{"formula": "(001) YIrSi3 surface", "sg": "I4mm, No. 107", "case": "outermost layer Y, subsurface Si and, on the other side, outermost layer Ir, subsurface 2 Si", "xc": "DFT (r2SCAN)", "mean surface energy γ [J m⁻²]": 2.00, "mean tensile surface stress averaged over in-plane directions [N/m]": 0.4}
{"formula": "Zn2Sn2As3P", "sg": "C2, No. 5", "case": "Sb substitutional on Sn", "xc": "hybrid DFT (HSE06)", "(+1/0) CTL above the VBM [eV]": 0.97, "(+1/0) CTL below the CBM [eV]": 0.00}
{"formula": "ε-Bi2O3", "case": "N substitutional on O, site 8e at 0.13 0.06 0.83", "xc": "hybrid DFT (HSE06)", "(+3/+2) CTL above the VBM [eV]": 1.34, "(+3/+2) CTL below the CBM [eV]": 1.93}
{"formula": "SnGe3", "sg": "P-4m2", "case": "neutral Sn vacancy, Sn-rich", "xc": "DFT (r2SCAN)", "formation enthalpy [eV]": 2.5}